DFT results

Formula; Symmetry; Method; Result
LuMo2SiC; Cmcm; r²SCAN; "calculated density 8.67 g/cc; formation energy ΔEcp relative to the most competing phases 85 meV per atom; E_coh 6.02 eV/atom; N(EF) 0.48 per eV per atom"
Zr13Be4B22; P-6; r²SCAN; "calculated density 5.82 g/cc; formation energy ΔEcp relative to the most competing phases 5 meV per atom; E_coh 6.73 eV/atom; N(EF) 0.20 per eV per atom"
ordered CaPbZr0.5Ti1.5O6; P4; r²SCAN; "calculated density 6.21 g/cc; formation energy ΔEcp relative to the most competing phases 51 meV per atom; E_coh 6.18 eV/atom"
Al2VO4; P4122; r²SCAN; "calculated density 4.21 g/cc; formation energy ΔEcp relative to the most competing phases 36 meV per atom; E_coh 6.31 eV/atom"
Zr2W3Al; Amm2; r²SCAN; "calculated density 11.51 g/cc; E_coh 6.68 eV/atom; N(EF) 0.679 per eV per atom"
Ca2HfSnO6; P21/c; r²SCAN; "calculated density 6.27 g/cc; formation energy ΔEcp relative to the most competing phases -6 meV per atom; E_coh 6.17 eV/atom"
LaAl12O19; P63/mmc; r²SCAN; "calculated density 4.27 g/cc; formation energy ΔEcp relative to the most competing phases 69 meV per atom; E_coh 6.41 eV/atom; N(EF) 0.11 per eV per atom"
MgZr3N; Pm-3m; BEEF-vdW; "calculated density 5.57 g/cc; formation energy ΔEcp relative to the most competing phases 31 meV per atom; N(EF) 0.49 per eV per atom"